Calculated properties

Ca2MgO3 (Immm), (100) surface, 9.7 Å film by HSE03 → theoretical direct gap Eg,dir 3.021 eV